Simulation summary

BH2Cl adsorbed on Rh(100) by rev-vdW-DF2 (remark: some starts fell apart, so it may be short-lived) → shortest bond from adsorbate B to surface Rh 2.11 Å, shortest bond from adsorbate H to surface Rh 1.69 Å, shortest bond from adsorbate Cl to surface Rh 2.46 Å, longest B-H bond length within the adsorbate 1.38 Å, B-Cl bond length within the adsorbate 2.01 Å